Computed values

At the DD-r²SCAN level, a defect pair of H in an interstitial position and the Ga vacancy in GaAs (total magnetic moment 2 μB for q = 0 and 1 μB for q = -1) (remark: the spin is unsure) shows a ΔQ (0/-1) of 2.99 amu^½ Å and a maximum atomic displacement between charge states 0 and -1 of 0.22 Å.